DFT results

With r²SCAN + SOC, we obtain for tetragonal intermetallic CoNi9Pt2 (P4/mmm, #123) a magnetic anisotropy constant of -0.12 MJ/m³ and a magnetic anisotropy energy of -0.010 meV per magnetic atom.